Q: What does r²SCAN+rVV10 give for the Mg interstitial in cristobalite-like germanium diselenide [I-42d] (remark: this charge state isn't settled)?
A: The Bader charge of the Mg atom in charge state -2 is 1.66 e.